Simulation summary

formula & system & functional & remark & result \\
\hline
polar orthorhombic (Pca21) HfO2 & (011) film at -1% biaxial strain, uniform polarization reversal with the polar and spacer layers swapping roles & r2SCAN+rVV10 & not checked against measurements & barrier height for polarization switching 83.1 meV per formula unit; switched charge density along c divided by two (P$_{s}$) 56.1 μC cm⁻²; out-of-plane spontaneous polarization 40.0 μC cm⁻² \\
vacancy-compensated Yb-doped Pca2₁ ZrO$_{2}$, Yb on 6.25% of cation sites and vacancies on 1.56% of O sites & stress-free, one quasi-random Zr30Yb2O63 cell, uniform polarization reversal with oxygen crossing the cation planes, through Pbcm & HSE06 on r2SCAN+rVV10 geometries & not checked against measurements & barrier height for polarization switching 167.4 meV per formula unit \\
vacancy-compensated Gd-doped Pca2₁ Hf$_{0.5}$Zr$_{0.5}$O$_{2}$, Gd on 6.25% of cation sites and vacancies on 1.56% of O sites & (111) film at +1% biaxial strain, one quasi-random Hf15Zr15Gd2O63 cell, uniform polarization reversal with oxygen crossing the cation planes, through Pbcm & GGA-PBEsol & not checked against measurements & barrier height for polarization switching 150.4 meV per formula unit; E$_{reversed}$ − E$_{initial}$ (dopants fixed in place) 0.5 meV per formula unit; switched charge density along c divided by two (P$_{s}$) 67.4 μC cm⁻² \\
vacancy-compensated Ca-doped Pca2₁ Hf$_{0.5}$Zr$_{0.5}$O$_{2}$, Ca on 3.12% of cation sites and vacancies on 1.56% of O sites & (111) film at -3% biaxial strain, one quasi-random Zr16Hf15CaO63 cell, uniform polarization reversal with the polar and spacer layers swapping roles & HSE06 on r2SCAN+rVV10 geometries & not checked against measurements & barrier height for polarization switching 26.2 meV per formula unit \\
wurtzite-type GaN with calcium substituted on 16.7% and germanium on 16.7% of the cation sites & stress-free, one quasi-random Ga32Ca8Ge8N48 cell, lowest unconstrained path found for polarization reversal in 48 formula units & DFT-LDA & not checked against measurements & barrier height for polarization switching 79.5 meV per formula unit \\
wurtzite-type AlN with magnesium substituted on 12.5% and tin on 12.5% of the cation sites & stress-free, one quasi-random Al36Mg6Sn6N48 cell, lowest unconstrained path found for polarization reversal in 48 formula units & r2SCAN+rVV10 & not checked against measurements & barrier height for polarization switching 75.4 meV per formula unit \\
HfO$_{2}$ in the polar orthorhombic Pca2_1 structure with Gd replacing 6.25% and Ti replacing 3.12% of the cations, charge-balanced by vacancies on 1.56% of the O sites & stress-free, one quasi-random Hf29Gd2TiO63 cell, uniform polarization reversal with oxygen crossing the cation planes, through Pbcm & r2SCAN+rVV10 & not checked against measurements & barrier height for polarization switching 152.9 meV per formula unit; E$_{reversed}$ − E$_{initial}$ (dopants fixed in place) 8.4 meV per formula unit; switched charge density along c divided by two (P$_{s}$) 68.0 μC cm⁻² \\
vacancy-compensated Sc-doped Pca2₁ ZrO$_{2}$, Sc on 12.5% of cation sites and vacancies on 3.12% of O sites & stress-free, one quasi-random Zr28Sc4O62 cell, uniform polarization reversal with oxygen crossing the cation planes, through Pbcm & HSE06 on r2SCAN+rVV10 geometries & not checked against measurements; the polar phase is strongly distorted & barrier height for polarization switching 191.2 meV per formula unit \\
C-doped polar orthorhombic Hf$_{0.5}$Zr$_{0.5}$O$_{2}$ (Pca2₁) with C on 6.25% of cation sites & stress-free, one quasi-random Hf15Zr15C2O64 cell, lowest unconstrained path found for polarization reversal in 32 formula units & HSE06 on r2SCAN+rVV10 geometries & not checked against measurements & barrier height for polarization switching 37.5 meV per formula unit \\
vacancy-compensated Ba-doped Pca2₁ ZrO$_{2}$, Ba on 3.12% of cation sites and vacancies on 1.56% of O sites & (001) film at -1% biaxial strain, one quasi-random Zr31BaO63 cell, uniform polarization reversal with the polar and spacer layers swapping roles & HSE06 on r2SCAN+rVV10 geometries & not checked against measurements & barrier height for polarization switching 54.4 meV per formula unit \\
wurtzite Al0.75Sc0.25N with In on 4.17% of the cation sites & stress-free, one quasi-random Al34Sc12In2N48 cell, uniform polarization reversal through the layered hexagonal structure & GGA-PBEsol & not checked against measurements & barrier height for polarization switching 108.9 meV per formula unit; E$_{reversed}$ − E$_{initial}$ (dopants fixed in place) 6.1 meV per formula unit; switched charge density along c divided by two (P$_{s}$) 116.4 μC cm⁻² \\
wurtzite AlN doped with 33.3% Sc on the cation sites & stress-free, one quasi-random Al32Sc16N48 cell, uniform polarization reversal through the layered hexagonal structure & GGA-PBEsol & not checked against measurements & barrier height for polarization switching 52.7 meV per formula unit; E$_{reversed}$ − E$_{initial}$ (dopants fixed in place) 1.3 meV per formula unit \\